Ni2SiO4 in Fd-3m, Ge substituting for Si, 1 in 4 by PBEsol -> energy of substitution 2.97 eV
HfTi2N3 in C2/c by PBEsol -> closest atom–atom distance 2.114 Å
Al2PSb (11-20) surface in P3m1, #156, 10.2 Å film by PBEsol -> calculated E_gap 0.91 eV
In4NPAs2 in Cm, #8 by PBE -> bulk modulus K 61 GPa
SrH2, (111)-oriented slab, about 10 Å thick, with Br for the outermost H by RPBE -> calculated E_gap 2.34 eV
TaCrN2 in P-6, #174 by SevenNet-0 (machine-learned potential) -> elastic modulus C44 21.97 GPa, maximum zone-centre phonon frequency ω_max of the modelled cell 661.4 cm⁻¹
Si5Ge3 in Cm, #8 by MACE-MPA-0 (machine-learned potential) -> formation energy from the elements 0.08 eV atom⁻¹
Cs2SrPbF6 in Fm-3m, #225 by PET-MAD-S 1.6 (machine-learned potential) -> Hill shear modulus 19.03 GPa, Hill-averaged Young's modulus 49.79 GPa, maximum zone-centre phonon frequency ω_max of the modelled cell 426.9 cm⁻¹, Poisson's ratio from the Hill-averaged bulk and shear moduli 0.308, polycrystalline longitudinal sound velocity 3.679 km s⁻¹, S-wave velocity of the polycrystalline material 1.936 km s⁻¹